First-principles data

Crystal & Symmetry & Method & Result \\
\hline
Y$_2$Cu$_2$SnGe & P3m1, no. 156 & DFT-r2SCAN & reflectivity at 450 nm 49 %; reflectivity at 550 nm 59 %; reflectivity at 633 nm 61 %; reflectivity at 650 nm 60 % \\
Ti$_2$CuZn & P4/mmm, no. 123 & DFT-r2SCAN & reflectivity at 450 nm 49 %; reflectivity at 550 nm 50 %; reflectivity at 633 nm 54 %; reflectivity at 650 nm 55 % \\
Y$_2$OTe$_2$ & Ibam, no. 72 & r2SCAN+rVV10 & electric field gradient V$_{zz}$ at Y 9.25 ×10²¹ V/m²; EFG asymmetry parameter η at the Y site 0.40; electric field gradient V$_{zz}$ at O 0.30 ×10²¹ V/m²; EFG asymmetry parameter η at the O site 0.46; size of the O NMR quadrupolar coupling C$_Q$ 0.184 MHz; highest O NQR frequency 0.053 MHz \\
CuGaCrSe4 & P4122 & DFT-r2SCAN & formation energy -0.56 eV atom⁻¹ \\
TiPdAuZn & F$\bar{4}$3m, no. 216 & DFT-r2SCAN & volume per atom 15.4 Å³/atom \\
La$_2$RhIr$_3$Si$_4$ & P$\bar{4}$m2, no. 115 & DFT-r2SCAN & absorption cross section per particle volume (C$_{abs}$/V) for a small sphere immersed in water, 400 to 700 nm 15 μm²/μm³; absorption cross section per particle volume (C$_{abs}$/V) for a small sphere immersed in water, 700 to 1350 nm 7.0 μm²/μm³ \\
Ba$_2$Au$_4$SnBi$_3$ & P$\bar{4}$m2, no. 115 & r2SCAN+rVV10 & barium 5d density of states at the Fermi energy per eV per barium atom 0.27; gold 5d density of states at the Fermi energy per eV per gold atom 0.095; tin 5s density of states at the Fermi energy per eV per tin atom 0.030; tin 5p density of states at the Fermi energy per eV per tin atom 0.41; bismuth 6s density of states at the Fermi energy per eV per bismuth atom 0.015; bismuth 6p density of states at the Fermi energy per eV per bismuth atom 0.43 \\
MgHgO$_2$ & R$\bar{3}$m, no. 166 & DFT-r2SCAN & density of states effective mass for electrons 1.9 m_0; conduction band effective density of states N$_c$ at room temperature 6.6e+19 cm^-3; spacing of the two lowest CBs 2.75 eV; effective mass (holes) 2.1 m_0; density of states effective mass of holes 4.5 m_0; effective valence band density of states (300 K) 2.4e+20 cm^-3 \\
Ag3Sc3HfSe8 & R-3m & DFT-r2SCAN & r2SCAN band gap without spin-orbit coupling 1.17 eV \\
YBrCl$_2$ & C2/m, no. 12 & r2SCAN+rVV10 & avg. Bader vol. (Y) 14.1 Å3; avg. Bader vol. (Br) 41.1 Å3; avg. Bader vol. (Cl) 34.0 Å3 \\
Ag3SnF8 & C222 & DFT-r2SCAN & silver 4d density of states at the Fermi energy per eV per silver atom 1.15; tin 5s density of states at the Fermi energy per eV per tin atom 0.005; tin 5p density of states at the Fermi energy per eV per tin atom 0.004; fluorine 2p density of states at the Fermi energy per eV per fluorine atom 0.20 \\
Sr2MgRhO6 & I4/m & DFT-r2SCAN & C$_{11}$ 222 GPa; C$_{12}$ 83.5 GPa; C$_{13}$ 106 GPa; C$_{33}$ 215 GPa; C$_{44}$ 38.3 GPa; C$_{66}$ 80.7 GPa \\
BaAg4F12 & Im-3m & DFT-r2SCAN & average interband contribution to Im(ε) in the 800–2500 nm range 8.1 \\
TaFe$_5$ & Cmmm, no. 65 & DFT-r2SCAN & Ta magnetic moment -0.57 μ_B \\
FeRh$_2$Ir & I$\bar{4}$m2, no. 119 & DFT-r2SCAN & electric field gradient V$_{zz}$ at Fe -1.67 ×10²¹ V/m²; EFG asymmetry parameter η at the Fe site 0.03 \\
Cs$_3$CaCu$_2$F$_9$ & C2, no. 5 & r2SCAN+U & size of the Cu NMR quadrupolar coupling C$_Q$ 116 MHz; highest Cu NQR frequency 60.5 MHz \\
Ba$_2$La$_3$Cr$_3$Ti$_2$O$_{15}$ & Cmmm, no. 65 & r2SCAN+U shifted to the HSE06 gap & direct absorption onset at α = 1 μm⁻¹ 2.96 eV; calculated absorption onset energy minus bandgap 0.07 eV; direct absorption onset at α = 10 μm⁻¹ 3.58 eV; 589 nm absorption coefficient due to k-conserving transitions 0.00 per μm; ideal solar conversion efficiency of a 0.5 micron thick PV cell without phonon-assisted absorption 4.5 % \\
Ni$_5$GaAl$_4$ & P4/mmm, no. 123 & DFT-r2SCAN & nickel 3d density of states at the Fermi energy per eV per nickel atom 0.46; gallium 4s density of states at the Fermi energy per eV per gallium atom 0.049; gallium 4p density of states at the Fermi energy per eV per gallium atom 0.24; aluminum 3p density of states at the Fermi energy per eV per aluminum atom 0.23 \\
SnV4O12 & C2 & DFT-r2SCAN & C$_{11}$ 85.4 GPa; C$_{12}$ 40.8 GPa; C$_{13}$ 21.8 GPa; C$_{22}$ 60.2 GPa; C$_{23}$ 23.0 GPa; C$_{33}$ 92.6 GPa \\
Pd8InGa2 & C2/m & DFT-r2SCAN & average interband contribution to Im(ε) in the 800–2500 nm range 33 \\
La8CoRh2 & C2/m & DFT-r2SCAN & C$_{11}$ 38.2 GPa; C$_{12}$ 17.9 GPa; C$_{13}$ 19.2 GPa; C$_{22}$ 69.4 GPa; C$_{23}$ 20.3 GPa; C$_{33}$ 30.4 GPa \\
Na$_2$Mo$_2$O$_5$(SeO$_3$)$_2$ & C2/c, no. 15 & DFT-r2SCAN & volume per atom 13.5 Å³/atom \\
NiPdPt$_2$ & P4/mmm, no. 123 & DFT-r2SCAN & DOS at E$_F$ with SOC 0.76 per eV per atom \\
Mn2GaV2Se8 & Imm2 & DFT-r2SCAN & avg. Bader vol. (Mn) 10.9 Å3; avg. Bader vol. (Ga) 15.2 Å3; avg. Bader vol. (V) 10.5 Å3; avg. Bader vol. (Se) 28.5 Å3 \\
Pd$_5$ZnAs & P4/mmm, no. 123 & DFT-r2SCAN & plasma energy 4.90 eV; root-mean-square Fermi velocity 6.93 ×10⁵ m/s; ρ·λ 15.1 ×10⁻¹⁶ Ω m²; min. plasma freq. 4.56 eV; maximum plasma frequency 5.50 eV; ρ × λ (best axis) 11.6 ×10⁻¹⁶ Ω m² \\
ScPt & Cmcm, no. 63 & DFT-r2SCAN & imaginary part of the interband dielectric function at 0.5 eV 47; imaginary part of the interband dielectric function at 0.75 eV 37; imaginary part of the interband dielectric function at 1 eV 39; imaginary part of the interband dielectric function at 1.25 eV 34; imaginary part of the interband dielectric function at 1.5 eV 31; imaginary part of the interband dielectric function at 2 eV 17 \\
Nb$_3$Ni$_5$Sb$_5$ & C2, no. 5 & DFT-r2SCAN & energy above the hull (EAH) 0.0 meV/atom; cohesive energy (E$_{coh}$) 4.62 eV atom⁻¹; D$_{calc}$ 7.71 g/cm3; heat of formation with spin-orbit effects included -0.364 eV atom⁻¹ \\
Cs$_4$Tc$_6$Se$_{13}$ & C2/c, no. 15 & r2SCAN+rVV10 shifted to the HSE06 gap & b-axis refractive index at 589 nm 3.37; principal refractive index at 589 nm (35° from a) 3.54; RI at 589 nm (24° from the c axis) 3.65 \\
RaPaO$_3$ & Pnma, no. 62 & DFT-r2SCAN & m$_e$* along b 0.33 m_0; effective mass of electrons along the crystallographic a axis 0.35 m_0; electron m* (∥ c) 0.43 m_0 \\
CuZnRuO$_4$ & Imma, no. 74 & r2SCAN+U & minimum Cu–O interatomic distance 1.97 Å; minimum Zn–O interatomic distance 1.97 Å; minimum Ru–O interatomic distance 2.00 Å \\
Y2MgCrO6 & P-1 & r2SCAN+U & yttrium 4d occupation number per atom 1.2; yttrium 4d band centre (filled states only, valence band top at zero) -3.22 eV; chromium 3d occupation number per atom 3.9; chromium 3d band centre (filled states only, valence band top at zero) -3.08 eV; oxygen 2p occupation number per atom 5.0; oxygen 2p band centre (filled states only, valence band top at zero) -2.70 eV \\
Cu$_2$Te$_2$O$_5$Br$_2$ & P$\bar{4}$, no. 81 & DFT-r2SCAN & C$_{16}$ 6.3 GPa \\